amorphous gallium-zinc oxide (1:5 Ga:Zn), Zn atom (bonded to 4 O; 2.64 Å from the defect) at interstitial H (charge +1; as a hydroxyl; nearest metals Zn at 2.5 Å, Zn at 2.6 Å, Zn at 2.6 Å, Zn at 2.7 Å and Zn at 2.7 Å); r2SCAN meta-GGA (remark: such values missed their lab check; a learned potential made the glass; includes a lasting rearrangement of the glass); C_Q (e²qQ/h) of ⁶⁷Zn 16.9 MHz; EFG asymmetry parameter η 0.28